First-principles data

TiNb3S6 [P6322] was studied in r2SCAN (remark: the magnetic order is undecided), where its largest atomic magnetic moment equals 0.78 μB, its magnetic polarization J equals 0.06 T, its spin polarization ratio at the Fermi energy (absolute value) equals 74 % and its lowest energy among non-FM spin configurations, referenced to FM equals 2 meV per magnetic atom.
Within r2SCAN, Lu3Mg2CrS8 [R-3m, No. 166] is found to have a largest atomic magnetic moment of 2.84 μB, a magnetic polarization J of 0.00 T and a lowest energy among non-FM spin configurations, referenced to FM of -5 meV per magnetic atom.
Within r2SCAN+U, CaV13O18 [P1] is found to have a largest atomic magnetic moment of 1.90 μB, a magnetic polarization J of 0.00 T and a lowest energy among non-FM spin configurations, referenced to FM of -133 meV per magnetic atom.
Ni5SiB [P4/mmm, No. 123] was studied in r2SCAN (remark: the magnetic order is undecided), where its largest atomic magnetic moment equals 0.10 μB, its magnetic polarization J equals 0.07 T, its spin polarization ratio at the Fermi energy (absolute value) equals 40 % and its lowest energy among non-FM spin configurations, referenced to FM equals 1 meV per magnetic atom.
Within r2SCAN, Co7Ni2 [Cmcm, No. 63] is found to have a largest atomic magnetic moment of 1.92 μB, a magnetic polarization J of 1.68 T, a spin polarization ratio at the Fermi energy (absolute value) of 66 % and a lowest energy among non-FM spin configurations, referenced to FM of 128 meV per magnetic atom.
Ce3HfSb5 [P63/mcm, No. 193] was studied in r2SCAN (remark: the magnetic order is undecided), where its largest atomic magnetic moment equals 1.01 μB, its magnetic polarization J equals 0.05 T, its spin polarization ratio at the Fermi energy (absolute value) equals 11 % and its lowest energy among non-FM spin configurations, referenced to FM equals -1 meV per magnetic atom.
α-manganese molybdate was studied in r2SCAN, where its largest atomic magnetic moment equals 4.07 μB, its magnetic polarization J equals 0.00 T and its lowest energy among non-FM spin configurations, referenced to FM equals -13 meV per magnetic atom.
Within r2SCAN, MnPt3 [I4/mmm, No. 139] is found to have a largest atomic magnetic moment of 4.02 μB, a magnetic polarization J of 0.00 T, a spin polarization ratio at the Fermi energy (absolute value) of 0.00 % and a lowest energy among non-FM spin configurations, referenced to FM of -90 meV per magnetic atom. Measurements on MnPt3 (Cu3Au type, Pm-3m) find an ordered moment of 3.6 μB (for Mn, 77 K, neutron diffraction and magnetization). Measurements on MnPt3 (Pm-3m) find a saturation magnetisation of 0.8 T (annealed, atomically ordered).
Ba(VO)2(PO4)2 [P21/c, No. 14] was studied in r2SCAN+U, where its largest atomic magnetic moment equals 0.72 μB, its magnetic polarization J equals 0.00 T and its lowest energy among non-FM spin configurations, referenced to FM equals -2 meV per magnetic atom.
Sc2Zr3N4 [P-3m1] was studied in PBEsol (remark: the magnetic order is undecided), where its largest atomic magnetic moment equals 0.05 μB, its magnetic polarization J equals 0.04 T and its spin polarization ratio at the Fermi energy (absolute value) equals 32 %.
Within r2SCAN+U, La3Mo2O10 [P1, No. 1] (remark: the magnetic order is undecided) is found to have a largest atomic magnetic moment of 0.48 μB, a magnetic polarization J of 0.05 T and a lowest energy among non-FM spin configurations, referenced to FM of 0.0 meV per magnetic atom.
Ba(O2)3 [C2/c] was studied in r2SCAN, where its largest atomic magnetic moment equals 0.47 μB, its magnetic polarization J equals 0.41 T and its lowest energy among non-FM spin configurations, referenced to FM equals 2 meV per magnetic atom.